Simulation summary

At the r²SCAN level, H4 K2 Na2 S1 Se3 in #8 shows a mean electron effective mass of 0.36 electron masses.

According to GGA-PBEsol, Mo1 Te4 W1 in #51 (remark: doubtful) has a hole mass (harmonic mean over directions) of 1.330 m_e.

According to PET-OMat-S (machine-learned potential), S1 Sn4 Te3 in #221 has a shear modulus (Hill average) of 20.47 GPa, a Young's modulus (Hill average) of 51.82 GPa, a highest zone-centre vibration of the computed cell of 79.61 cm⁻¹, a Poisson's ratio (Hill average) of 0.266, a longitudinal speed of sound in a polycrystal of 3.285 km/s and a transverse speed of sound in a polycrystal of 1.855 km/s.

According to TPSS, a neutral K vacancy in K2S in Fm-3m (24-atom cell) has a net spin moment of the cell of 0.993 μB and a largest spin moment on one atom of 0.105 μB.

At the PET-OMAD-S (machine-learned potential) level, Al3 As4 Ga1 in #215 shows a volume of 22.9 Å³ per atom.

According to GGA-PBEsol, a neutral I vacancy (site 3 of 6) in AuCu2I3 in P3m1 (36-atom cell) has a mean outward shift of the defect site's first shell of neighbours of 0.718 Å and a largest shift of a host atom of 1.003 Å.

According to r²SCAN, the (110) surface of WMoN in Imma (6.0 Å film) has a surface energy of 2.88 J/m².

According to GGA-PBEsol, Au1 Ge1 La1 (11-20) in #186 (slab thickness = 9.0 Å) has a work function of 3.50 eV.

According to PBE0@PBE, a sheet of alpha-MoO3 in Pnma (2 layers) has a computed band gap of 4.17 eV. Experimentally, bulk MoO3 (Pnma) has a band gap of 2.9 eV.

At the PET-OMat-S (machine-learned potential) level, As1 Li1 Mn1 O4 (100) in #82 (slab thickness = 12.4 Å) shows a surface energy of 0.57 J/m².

According to revPBE+D3(BJ), the point defect P$_\text{Se}$ in Al2 S1 Se1 in #187 (12.5% P substitution) has a largest spin moment on one atom of 0.123 μB.

According to r²SCAN+rVV10, a freestanding sheet of In6 S1 Se5 in #8 (1L nanosheet) (remark: doubtful: it includes the strain energy of another functional's geometry) has a formation energy of -0.61 eV per atom.